* Ru3Al2Co7 (P3m1): DFT-r2SCAN volumetric mass density 8.845 g cm⁻³, mean NN distance 2.493 Å, lattice parameter a 2.630 Å, c-axis length 24.12 Å, average distance from the Al site to its 12 nearest neighbors 2.576 Å
* BaCuSeO$_6$ (P312): MACE-MPA-0 (machine-learned potential) elastic stiffness constant C$_{44}$ 21.63 GPa, Voigt-Reuss-Hill Poisson ratio ν$_{VRH}$ 0.348, longitudinal sound speed in the polycrystalline material 4.815 km/s, polycrystalline transverse sound velocity 2.324 km/s, Debye temperature derived from elastic moduli 319.9 K
* MnFe$_6$Ge (P$\bar{6}$m2): DFT-PBEsol (remark: doubtful: the cells may differ in a second way, such as a distortion that only some of them made, so their differences needn't come from the stated change) electronic DOS in a window of about ±0.2 eV centered on the Fermi energy 1.095 states/eV per atom
* Ca$_7$Sb$_3$O$_2$ (I4/mmm), on the lattice of Ca7Bi3O2: DFT (LDA) electronic DOS in a window of about ±0.4 eV centered on the Fermi energy 0.422 states/eV per atom
* BaTaO$_2$ (C2/m): DFT-PBEsol (remark: doubtful: it relaxed to a cell whose proportions differ from the given one's by over 8%) electronic DOS in a window of about ±0.2 eV centered on the Fermi energy 0.644 states/eV per atom, mean Fermi speed 3.759 10⁵ m/s
* CoAg$_2$CuIn$_2$ (P3m1): SevenNet-0 (machine-learned potential) elastic stiffness constant C$_{11}$ 111.5 GPa, elastic stiffness constant C$_{12}$ 92.50 GPa, elastic stiffness constant C$_{13}$ 72.30 GPa, elastic stiffness constant C$_{33}$ 130.2 GPa, elastic stiffness constant C$_{44}$ 4.58 GPa
* ScBi (scandium bismuthide) (Pm$\bar{3}$m): DFT-HSE06 (remark: doubtful) mean Fermi speed 3.938 10⁵ m/s
* La$_4$AgAuGa$_4$ (Cm): PET-OMAD-S (machine-learned potential) cell volume per atom 24 Å^3/atom
* Nb$_5$RuGe$_2$ (P$\bar{4}$m2): DFT-r2SCAN electronic DOS in a window of about ±0.2 eV centered on the Fermi energy 0.437 states/eV per atom
* NiTl$_2$F$_6$ (P$\bar{3}$m1), on the lattice of PdTl2F6: DFT-r2SCAN elastic stiffness constant C$_{33}$ 29.98 GPa, elastic stiffness constant C$_{44}$ 4.71 GPa, Voigt-Reuss-Hill Poisson ratio ν$_{VRH}$ 0.352, longitudinal sound speed in the polycrystalline material 1.991 km/s, polycrystalline transverse sound velocity 0.952 km/s, Debye temperature derived from elastic moduli 127.2 K
* wolframite-type gallium tantalate, +3% biaxial strain in the (001) plane, other dimensions held: r2SCANh theoretical minimum vertical band gap 4.984 eV
* AgGa$_2$S$_3$I (Cm): DFT (LDA) directional harmonic mean hole mass ⟨1/m$_h$*⟩⁻¹ 0.900 m0
* AgNi$_2$VS$_4$ (P$\bar{4}$2m), +1% biaxial strain in the (001) plane: DFT-HSE06 net magnetic moment μ 0.2 Bohr magnetons per atom
* FeIr$_6$Cu (P4/mmm), -2.4% uniaxial strain along [110]: DFT-r2SCAN cell volume per atom 14 Å^3/atom
* ordered NiGe$_{0.4}$Si$_{0.6}$ (P2/m): r2SCAN+rVV10 (remark: doubtful: it includes the strain energy of another functional's geometry) formation energy per atom -0.2 eV per atom
* CrZn12 (Im-3): DFT-PBEsol (remark: not the ground state) bulk modulus 86 GPa